First-principles data

## BeHg2Te3 (space group Cmc2_1)
r²SCAN results
enthalpy of formation: -0.27 eV/atom

## CoGe2 (space group I4/mcm)
LDA results
remark: doubtful: it includes the strain energy of another functional's geometry
enthalpy of formation: -0.21 eV/atom

## CsBiS2 (space group R3m)
PET-OMat-S (machine-learned potential) results
enthalpy of formation: -0.75 eV/atom

## Cr2NiGe (space group P4/mmm)
r²SCAN results
enthalpy of formation: 0.13 eV/atom

## Ru2ZnGa (space group I4/mmm)
SCAN+rVV10 results
remark: doubtful: it includes the strain energy of another functional's geometry
enthalpy of formation: 0.02 eV/atom

## Sc2InTe (space group R3m)
mBEEF results
enthalpy of formation: -0.70 eV/atom

## La2NiCu (space group P2_1/m)
GGA-PBEsol results
enthalpy of formation: -0.21 eV/atom

## Li3NiO2 (space group P4_2/mnm)
r²SCAN results
enthalpy of formation: -1.50 eV/atom

## Pd2AlPb3 (space group Fmm2)
GGA-PBEsol results
enthalpy of formation: -0.22 eV/atom

## SnZnSSe (space group P3m1)
r2SCAN+rVV10 results
enthalpy of formation: -0.57 eV/atom

## HfZrAl (space group P6_3/mmc)
RPA@r2SCAN results
enthalpy of formation: -0.31 eV/atom

## LuLiSn2 (space group P4/nmm)
GGA-PBEsol results
enthalpy of formation: -0.47 eV/atom

## Mg4Sb2N (space group I4/mmm)
HSE results
enthalpy of formation: -0.53 eV/atom

## Pb6ZnSTe6 (space group R3m)
r²SCAN results
enthalpy of formation: -0.47 eV/atom

## Ba2PbWO6 (space group C2/m)
LAK results
remark: doubtful: it includes the strain energy of another functional's geometry
enthalpy of formation: -2.64 eV/atom

## TaNbCo4Mo2 (space group P-4m2)
GGA-PBEsol results
enthalpy of formation: 0.13 eV/atom

## Li2InGaS4 (space group I-42m)
GGA-PBEsol results
enthalpy of formation: -0.99 eV/atom

## In8AsPS4 (space group Amm2)
MACE-MPA-0 (machine-learned potential) results
enthalpy of formation: -0.20 eV/atom

## Sn2CdBi2 (space group I4/mmm)
r2SCAN+SOC results
remark: doubtful: it includes the strain energy of another functional's geometry
enthalpy of formation: 0.23 eV/atom

## SnW2O8 (space group P-3m1)
r2SCAN+D3(BJ) results
enthalpy of formation: -2.10 eV/atom

## LuHBrI (space group P-3m1), P-3m1 ordered phase, 15% dissimilar pairs
PET-OMat-S (machine-learned potential) results
remark: doubtful: it includes the strain energy of another functional's geometry
enthalpy of formation: -1.40 eV/atom

## Pd7PbAs2 (space group I4/mmm)
LDA results
enthalpy of formation: -0.33 eV/atom

## Hf2Zr4CoSn2 (space group Amm2)
WC results
remark: doubtful: it includes the strain energy of another functional's geometry
enthalpy of formation: -0.43 eV/atom

## SrTiIrAl (space group F-43m)
PET-OMat-S (machine-learned potential) results
enthalpy of formation: -0.07 eV/atom

## Au12Sn3Sb (space group Fmm2)
r²SCAN results
enthalpy of formation: 0.01 eV/atom

## KNbSe2 (space group P6_3/mmc)
MS2 results
remark: doubtful: it includes the strain energy of another functional's geometry
enthalpy of formation: -1.08 eV/atom

## ZrTi4Te10 (space group P-3m1)
LDA results
enthalpy of formation: -0.77 eV/atom

## Mg4Hg3S6Se (space group R3m)
SCAN results
remark: doubtful: it includes the strain energy of another functional's geometry
enthalpy of formation: -0.99 eV/atom

## Y3Pt4As4 (space group Immm)
HSE results
remark: doubtful: it includes the strain energy of another functional's geometry
enthalpy of formation: -1.19 eV/atom

## TiAuTl2 (space group P4/mmm)
r²SCAN results
enthalpy of formation: 0.06 eV/atom

## SnZrO3 (space group P4mm)
rSCAN results
enthalpy of formation: -2.66 eV/atom

## TeAsI (space group P3m1)
r2SCAN+D3(BJ) results
enthalpy of formation: -0.24 eV/atom